compound & space group & case & method & remark & result \\
\hline
gaseous SnCl2(OtBu) & - & name: (tert-butoxo)dichlorotin & ωB97X-D3(BJ) & - & shortest Sn-Cl distance (center to ligand) 2.320 Å; longest Sn-Cl distance (center to ligand) 2.341 Å; Sn-O distance 1.949 Å; Cl-Sn-Cl angle 107 degrees; smallest Cl-Sn-O angle 103 degrees; largest Cl-Sn-O angle 110 degrees \\
fcc-Rh(111)/F/fcc-Rh(111) with an interfacial F areal density of 7.1 nm⁻² & - & from bottom to top, no twist between close-packed directions, aligned leads & r²SCAN & an idealized interface & net Bader charge per area of the F -4.5 e/nm² \\
amorphous SiO$_2$ with a surface OH density of 4.1 nm⁻² & - & N atom (in C8H20HfN2; bonded to 2 C and Hf; one of 2 alike) of the adsorbed product of the step O-H* + O-Hf(NEt2)3* → (O)2Hf(NEt2)2* + HNEt2 (earlier: Hf(NEt2)4 binds at O-H and loses NEt2 as HNEt2), adsorbed at an areal density of 0.69/nm² & r2SCAN ΔSCF on r2SCAN+rVV10 geometries & not checked against measurements; one small patch, and a learned potential made the glass; the surface is metastable, as it has a lower form; the product may have lower forms & core-level N 1s binding-energy shift (relative to N bonded to 2 C and Hf in gaseous Hf(NEt2)4) 0.25 eV; initial-state part of the N 1s shift (relative to N bonded to 2 C and Hf in gaseous Hf(NEt2)4) 0.66 eV; final-state (screening) part of the N 1s shift (relative to N bonded to 2 C and Hf in gaseous Hf(NEt2)4) -0.41 eV \\
diamond cubic Si & Fd-3m & interstitial Y, net spin 2 μB at charge +1 and 3 μB at charge 0 & HSE & the spin is unsure; such barriers missed their lab check, and real ones can be far lower & Marcus capture barrier (electron capture at charge +1) 0.12 eV \\
alpha-aluminium oxide & R$\bar{3}$c & Cr-for-Al substitution, μ$_i$ = μ$_i$(pure element) for every species & HSE & a hybrid suits this metal reservoir poorly; not checked against measurements & formation energy with Fermi level at valence band top (charge -2) 15.82 eV \\
fluorinated anatase TiO2(001), with 4.7 terminal F per nm² & - & etch step *TiF + *O + HF(g) + H2O(g) → *TiF-F + *O-H + H2O(g) (HF splitting its H-F bond over TiF and O, with H2O as the proton's relay), 1.28 nm² surface cell & ωB97M-V//r2SCAN+rVV10 & not checked against measurements; a barrierless path may exist; a higher saddle may lie on the way; the saddle covers only a later part of the step & activation barrier (from the start of the path) 0.03 eV; transition-state energy (relative to the separated reactants) -1.21 eV; overall barrier (largest rise from any state to a later one, desorption included) 0.68 eV \\
low-density amorphous InGaZnO$_4$ (5.24 g/cm³) & - & Zn atom (bonded to 3 O and 1 H; to 4 O without the defect; 1.75 Å from the defect) at interstitial H (charge -1; as H on metal; nearest metals Zn at 1.7 Å, Zn at 1.8 Å, Zn at 2.9 Å, In at 3.0 Å and Ga at 3.6 Å) & LAK on r2SCAN geometries & such values missed their lab check; a learned potential made the glass; usually not the lowest form at this charge; includes a lasting rearrangement of the glass & quadrupole coupling C_Q of ⁶⁷Zn 21.1 MHz \\
Re(0001) with 3.8 F per nm² on its terrace & - & etch step *ReF2 + *F → ReF3(g) (the Re is an adatom, and takes F from the terrace), 1.05 nm² cell & r2SCAN+rVV10 & not checked against measurements; the open-shell product is less sure & overall barrier (largest rise from any state to a later one, desorption included) 5.17 eV \\
second intermediate in the aqueous cleavage of the Si-O bond of Si(OH)2F-OSi(OH)3 (a cluster model of SiO2) by H3PO4 with H3O⁺ & - & 3 further explicit waters, etchant at 1 mol/L, its parts already together, associative path; at this point: adduct & ωB97M-V/SMD//B3LYP-D4 & - & Si-O Wiberg bond order (bond to the leaving group) 0.34; intrinsic atomic orbital charge on the central Si 1.94 e; intrinsic atomic orbital charge on the leaving O -0.84 e \\
pristine Mo(110) & - & C atom (bonded to 3 H and N; one of 8 alike) of intact adsorbed Zr(NMe2)4, adsorbed at an areal density of 0.89/nm² & r2SCAN ΔSCF on r2SCAN+rVV10 geometries & not checked against measurements & core-level C 1s binding-energy shift (relative to C bonded to 3 H and N in gaseous Zr(NMe2)4, after adding the adsorbate-free surface's work function) -0.70 eV; initial-state part of the C 1s shift (relative to C bonded to 3 H and N in gaseous Zr(NMe2)4, after adding the adsorbate-free surface's work function) 1.79 eV; final-state (screening) part of the C 1s shift (relative to C bonded to 3 H and N in gaseous Zr(NMe2)4, after adding the adsorbate-free surface's work function) -2.49 eV \\
gas-phase formation of Al(SiH$_3$)(CH$_3$)$_2$ and HCl from Al(CH$_3$)$_2$Cl and SiH$_4$ by silylation & - & - & PW6B95-D3(BJ)//ωB97X-D3(BJ) & not checked against measurements; the saddle lies below the separated products & activation enthalpy at 298 K (from separated reactants, singlet path) 158.7 kJ/mol \\
Ti(NH$_2$)Cl$_2$ on N/Ti-terminated TiN(100) & - & - & rev-vdW-DF2 & - & net Bader charge on the adsorbate -0.27 e; work function change on adsorption (one adsorbate per 1.07 nm²) 0.34 eV; highest harmonic wavenumber of the adsorbate 3433 cm-1 \\
isolated system of one neutral chlorine atom and one neutral niobium atom & - & lowest state found, E(AB) − E(A) − E(B) & scalar-relativistic CCSD(T) & not checked against measurements; less sure, as one determinant describes the pair poorly & interaction energy (1.6 Å apart) 5.161 eV; interaction energy (1.8 Å apart) -0.902 eV \\
Pt adatom on free-standing DV-graphene & - & - & r2SCAN+rVV10 & not checked against measurements; leaving the opening costs more & barrier to pass through the sheet from where it lands 0.14 eV \\
NH$_2$/NH-terminated amorphous Si$_3$N$_4$ (4.3 NH$_2$/nm², 4.3 NH/nm²) & - & HfCl4 adsorbed on a full inhibitor layer of benzenethiol (bound by PhSH + NH2* → C6H5S* + NH3; 3.4 per nm²), less one molecule per cell,, 1.16 nm² supercell & transition-state theory on optB88-vdW//r2SCAN+rVV10 & not checked against measurements; one patch of a glass that a learned potential made; the slab has a lower form; with estimated vibrations & Arrhenius activation energy of molecular desorption (250 °C) 1.36 eV; log10 of the rate constant of molecular desorption in s⁻¹ (150 °C) 2.3; log10 of the rate constant of molecular desorption in s⁻¹ (250 °C) 5.5; log10 of the rate constant of molecular desorption in s⁻¹ (350 °C) 7.6 \\
gaseous TiFCl⁻ & - & doublet, anion of: chlorofluorotitanium & ωB97X-D3(BJ) & a ground state's spin is unsure & Hirshfeld charge on the Ti atom -0.22 e; Hirshfeld charge on the F atom -0.37 e; Hirshfeld charge on the Cl atom -0.41 e; Hirshfeld spin population on the Ti atom 1.01; Hirshfeld spin population on the F atom 0.00; Hirshfeld spin population on the Cl atom 0.00 \\
amorphous Ta2O5 with 4.7 OH per nm² & - & reaction MoCl5 → MoCl4* + Cl* at a full inhibitor layer of acetic acid (bound by AcOH + OH* → C2H3O2* + H2O; 3.9 per nm²), 1.27 nm² cell, gas at 10 Pa & transition-state theory on optB88-vdW//r2SCAN+rVV10 & not checked against measurements; a lower path may exist; from a constrained structure, not a true saddle; one patch of a glass that a learned potential made; the product can fall back, so it assumes a further step that takes 1 s; the reference layer relaxed to a lower form; the slab has a lower form; the top may be a constrained point on the way into the layer; with estimated vibrations & log10 of the net rate per site in s⁻¹, ignoring competing reactions (250 °C) -5.8; log10 of the net rate per site in s⁻¹, ignoring competing reactions (400 °C) -7.0; log10 of the net rate per site in s⁻¹, ignoring competing reactions (550 °C) -8.1 \\
gas-phase reaction GeEt4 + HF → GeEt3F + C2H6 & - & - & PBE0-D3(BJ) & not checked against measurements; the barrier from the reactants' complex may be much higher & activation enthalpy at 298 K (one step, from separated reactants) 136.3 kJ/mol; activation entropy at 298 K and 1 bar (one step, from separated reactants) -136 J/(mol K) \\
gaseous IrO2F2⁻ & - & singlet, anion of: difluorodioxoiridium & B2GP-PLYP-D3(BJ)//ωB97X-D3(BJ) & - & electronic energy of the triplet relative to the singlet 0.89 eV \\
pristine Mo(110) compared with an amorphous Si$_3$N$_4$ surface carrying 4.3 NH$_2$ and 4.3 NH groups per nm² & - & initial uptake of bis(tert-butylimido)bis(dimethylamido)molybdenum after the inhibitor acetic acid (100 Pa; a layer with a one-molecule gap in each cell wherever it stays), precursor pressure of 10 Pa & transition-state theory on r2SCAN+rVV10 (no better than guessing on published processes) & this method missed its lab check on sticking probabilities; first steps on ideal surfaces, not a film's selectivity; one patch of a glass that a learned potential made; the slab has a lower form; this approach missed its lab check on selectivity; uptake on Si3N4 is rough & log10 of the uptake rate on Mo(110) over that on Si3N4 (150 °C) 5.6 \\
2×1-reconstructed Si$_{0.5}$Ge$_{0.5}$(100) surface, one Cl per dimer atom & - & etch step (*Ge)(*GeCl)(*Si)SiCl → the surface without it + SiCl2(g) (SiCl2 leaving, with its neighbour's Cl), 1.22 nm² surface cell & HSE06-D3(BJ)//r2SCAN+rVV10 & r2SCAN+rVV10 missed its lab check on desorption; for the first to leave a perfect terrace; one random arrangement of the alloy; other bonds change too & reaction energy (to the separated products) 4.55 eV \\
HfAl$_2$O$_5$ in the amorphous state & - & reaction Al-O + HF → Al-F + H-O of one molecule with one Al-O bond, averaged over 3 representative bonds & rev-vdW-DF2 on r2SCAN+rVV10 geometries & the same calculation in r2SCAN+rVV10 missed its lab check on reaction energies; a learned potential made the glass; the search is unsure in glasses with a metal; many such bonds gave no path; at some sites the attacked bond doesn't fully break & reaction energy (from the free gas and the empty glass, negative if favourable) -0.02 eV \\
pristine Ru(0001) & - & surface Ru atom (bonded to 9 Ru, and to F of the adsorbate; level with the adsorbate-free surface's top heavy atom; one of 3 alike) beside adsorbed atomic F, adsorbed at an areal density of 0.99/nm² & PBEsol ΔSCF on r2SCAN+rVV10 geometries & its lab check passed, but had no case like this & core-level Ru 3d5/2 binding energy (from the Fermi level, calibrated to one measured line) 279.76 eV; core-level Ru 3d5/2 binding-energy shift (relative to the substrate's own line) -0.23 eV \\
amorphous Al3O3N & - & reaction Al-N + H2O → Al-OH + H-N of one molecule with one Al-N bond, at one 1.78 Å bond picked as typical, with the attacked Al bonded to 2 O and 2 N, and the leaving N to 4 Al at angles of 94°, 110° and 116° to the bond & r2SCAN+rVV10 & a learned potential made the glass; other bonds change too; rough, as the saddle's unstable mode wasn't resolved; the attacked bond doesn't fully break; a higher saddle may lie on the way & zero-point correction to the transition-state energy (relative to the free gas and the empty glass) 0.13 eV \\